Al2O3 (amorphous), reaction Al-O + H2S → Al-SH + H-O of one molecule with one Al-O bond, at the transition state for one representative 1.75 Å Al–O bond, attacked Al coordinated by 4 O, leaving O by 3 Al at 123° and 132° to that bond; r2SCAN+rVV10 (remark: a learned potential made the glass; other bonds change too; the attacked bond doesn't fully break); QTAIM charge of the attacked Al center: 2.48 e; QTAIM charge of the leaving O atom: -1.55 e; net Bader charge on the reacting molecule's S: -0.69 e; Bader charge on the transferred H atom: 0.58 e